First-principles data

indium zinc oxide (amorphous, 1 In per 2 Zn), Zn atom (bonded to 4 O; 3.18 Å from the defect) at interstitial H (charge -1; as a hydroxyl; nearest metals Zn at 2.5 Å, Zn at 2.6 Å, Zn at 2.7 Å, Zn at 2.8 Å and Zn at 2.9 Å) | r2SCAN (remark: not checked against measurements; a learned potential made the glass; it may ionize in a larger cell; metals trap two of the electrons, and in HSE06 such forms are almost never as stable as charge +1; includes a lasting rearrangement of the glass; without the cell's charged background, about 0.2 eV higher per unit of positive charge; with the core hole its sign may differ) | initial-state Zn 1s core-level shift (CLS) from the mean Zn binding energy in the defect-free film -0.46 eV | initial-state contribution to the Zn 1s binding energy shift, referenced to the same atom with no defect present -0.47 eV